## amorphous InGaZnO4, Ga atom (neighbours O at 1.90, 1.90, 1.96, 2.00 and 2.01 Å; nearest metal In at 3.12 Å), defect-free, quenched sample 4
r2SCAN ΔSCF results
remark: not checked against measurements; a learned potential made the glass
Ga 2p XPS binding energy shift vs. the mean over Ga atoms in the defect-free film: -0.10 eV

## am-Ga2O3, Ga atom (neighbours O at 1.79, 1.85, 1.90 and 1.93 Å; nearest metal Ga at 2.71 Å; 3.42 Å from the defect) at an O vacancy (charge +2; the missing O was bonded to 3 Ga; nearest metals Ga at 1.8 Å, Ga at 2.2 Å, Ga at 2.4 Å, Ga at 2.4 Å and Ga at 3.2 Å)
LAK ΔSCF on r2SCAN geometries results
remark: not checked against measurements; a learned potential made the glass; includes a lasting rearrangement of the glass; without the cell's charged background, about 0.2 eV higher per unit of positive charge
Ga 2p XPS binding energy shift vs. the mean over Ga atoms in the defect-free film: 0.37 eV

## wurtzite GaN (P63mc), S on N's site, charge +1, atom: Ga with 3 N at 1.91 Å and 1 S at 2.25 Å, 2.3 Å from the defect
r2SCAN ΔSCF results
remark: such values missed their lab check, which had only other elements
Ga 2p BE shift vs. pristine crystal: 0.73 eV
initial-state term of ΔEB(Ga 2p) (defective minus perfect crystal): 0.86 eV
final-state contribution to the Ga 2p core-level shift relative to the perfect crystal: -0.13 eV

## a-HfO2 on a-InGaZn4O7, Ga atom (bonded to 3 O at 1.84 to 1.94 Å and 1 N at 1.86 Å; bonded to the added N; 0.2 Å into the amorphous HfO2 from the interface) at an O vacancy with 2 N in place of 2 O beside it (charge +2; 0.8 Å into the amorphous InGaZn4O7 from the interface) in a stack
PBEsol ΔSCF on HSE06 geometries results
remark: atoms' shifts narrowly missed their lab check; one small model of the interface; includes a wider rearrangement of the stack; atoms move off their sites; includes this model's interface dipole
Ga 2p chemical shift from the average binding energy in the bulk-like region of the amorphous InGaZn4O7 in the absence of the defect: -0.10 eV
ΔE_init(Ga 2p) relative to the mean binding energy inside defect-free a-InGaZn4O7: 0.20 eV
Ga 2p binding energy shift arising from final-state effects, relative to the average line inside the amorphous InGaZn4O7 in the absence of the defect: -0.30 eV